First-principles data

formula; case; theory; remark; result
bare (110)-oriented Mo; "band of the symmetric Mo-N stretch of N bonded to two C and two Mo (mixed with the motion of the slab's own bonds; one mode per cell) at the reacting site before the step NMe2* → NMe* + CH3* (earlier: NMe2 is adsorbed alone), supercell cross-section 1.1 nm²"; PBEsol; not checked against measurements; infrared intensity (per cell, field normal to the surface) 1.8 km/mol
amorphous SiO2 surface with 4.1 OH groups per nm²; "band of the bend of OH bonded to Si (mixed with the Si-O stretch of OH bonded to Si; the lower in wavenumber of 2 such; 2 modes per cell) at the reacting site after the step O-H* + SiMe3Cl → O-SiMe3* + HCl, supercell cross-section 1.5 nm²"; rev-vdW-DF2; "not checked against measurements; one small patch, and a learned potential made the glass; the product may have lower forms"; infrared intensity (per cell, field normal to the surface) 7.0 km/mol
bare (0001)-oriented Ru; "band of the C-H stretch of CH3 bonded to N (the 2nd highest in wavenumber of 3 such; one mode per cell) at the reacting site after the step SiMe3* → SiMe2* + Me* (earlier: SiMe3(NMe2) dissociates at its bond to NMe2), supercell cross-section 1.0 nm²"; r²SCAN+rVV10; "not checked against measurements; the product may have lower forms"; infrared intensity (per cell, field normal to the surface) 0.3 km/mol
Si(100)-(2×1):H with one H bonded to each Si of every dimer; "band of the antisymmetric deformation of CH3 bonded to O (mixed with the antisymmetric deformation of CH3 bonded to C; umbrella of CH3 bonded to O; 2 modes per cell) at the reacting site after the step Si-H* + Hf(MeCp)2Me(OMe) → Si-Hf(MeCp)2(OMe)* + CH4, supercell cross-section 1.2 nm²"; PBEsol; "not checked against measurements; the product may have lower forms"; infrared intensity (per cell, field normal to the surface) 0.1 km/mol
HfO2(001) (monoclinic, hydroxylated, 7.6 bridging OH/nm²); "band of the antisymmetric Hf-O stretch of O bonded to three Hf (the 2nd highest in wavenumber of 3 such; one mode per cell) at the reacting site before the step O-H* + (O)2HfCl2* → (O)3HfCl* + HCl (earlier: HfCl4 binds at O-H and loses Cl as HCl, then the grafted group loses Cl as HCl to another O-H; one surface proton had also moved), supercell cross-section 1.1 nm²"; rev-vdW-DF2; not checked against measurements; infrared intensity (per cell, field normal to the surface) 0.5 km/mol
hydroxylated hexagonal La2O3(0001), with 10.0 OH per nm²; band of the antisymmetric deformation of CH3 bonded to Si (6 modes per cell) at the reacting site after the step O-H* + SiMe3(NMe2) → O-SiMe3* + HNMe2, 1.2 nm² cell; rev-vdW-DF2; "not checked against measurements; one of several forms of this termination; the product may have lower forms"; infrared intensity (per cell, field normal to the surface) 4.3 km/mol
H–Ge(111) (one Ge–H bond per surface Ge); band of the bend of GeH bonded to three Ge (8 modes per cell) at the reacting site after the step Ge-H* + MoO2Cl2 → Ge-MoO2Cl* + HCl, supercell cross-section 1.2 nm²; r²SCAN+rVV10; "not checked against measurements; the product may have lower forms"; infrared intensity (per cell, field normal to the surface) 0.3 km/mol
amorphous InGaZnO4 surface with 6.9 OH groups per nm²; "band of the Mo-O stretch of O bonded to Ga and Mo (the higher in wavenumber of 2 such; one mode per cell) at the reacting site after the step O-MoO2Cl* + H2O → O-MoO2(OH)* + HCl (earlier: MoO2Cl2 binds at O-H and loses Cl as HCl), supercell cross-section 1.2 nm²"; PBEsol; "not checked against measurements; one small patch, and a learned potential made the glass; the product may have lower forms"; infrared intensity (per cell, field normal to the surface) 56 km/mol
Ir(111), with a quarter layer of O in fcc hollows (2×2); "band of the skeletal bend at C bonded to three C and Ru (the 2nd highest in wavenumber of 4 such; one mode per cell) at the reacting site after the step Ru(EtCp)2 → C14H17Ru* + H* (Ru(EtCp)2 dissociates at a C-H bond of an ethyl's CH3), 1.0 nm² cell"; r²SCAN+rVV10; "not checked against measurements; the product may have lower forms"; infrared intensity (per cell, field normal to the surface) 0.0 km/mol
bare W(110); "band of the bend of CH bonded to two C and W (the 5th highest in wavenumber of 7 such; one mode per cell) at the reacting site after the step aniline → NHPh* + H* (aniline dissociates at a bond to H), 1.1 nm² cell"; rev-vdW-DF2; "not checked against measurements; the product may have lower forms"; infrared intensity (per cell, field normal to the surface) 2.4 km/mol
(0001) surface of β-Si3N4 bearing 6.0 NH2 and 6.0 NH per square nanometer; "band of the bend of NH bonded to two Si (the 4th highest in wavenumber of 4 such; one mode per cell) at the reacting site after the step N-H* + SiCl4 → N-SiCl3* + HCl, supercell cross-section 1.5 nm²"; PBEsol; "not checked against measurements; the product may have lower forms; rough, from few k-points"; infrared intensity (per cell, summed over both in-plane directions) 43 km/mol
bare α-Al2O3(0001); "band of the antisymmetric C-H stretch of CH3 bonded to N (the lower in wavenumber of 2 such; 2 modes per cell) at the reacting site after the step SiMe2(NMe2)2 → SiMe2(NMe2)* + NMe2*, 1.4 nm² cell"; PBEsol; "not checked against measurements; other bonds also changed, which the equation doesn't show; the product may have lower forms"; infrared intensity (per cell, field normal to the surface) 5.7 km/mol